Simulation summary

LAK on r2SCAN geometries run on a-InGaZnO₄ obtained at a quenching rate of 270 K ps⁻¹, O atom (bonded to 2 In, 1 Ga and 1 Zn; 3.95 Å from the defect) at an O vacancy holding two H (charge 0; as two H on metals; the missing O was bonded to 3 Zn; nearest metals Zn at 1.6 Å, Zn at 2.1 Å, Zn at 2.3 Å, Zn at 3.1 Å and In at 3.7 Å) (remark: such values missed their lab check; a learned potential made the glass) finished: oxygen-17 quadrupolar coupling C_Q = -2.87 MHz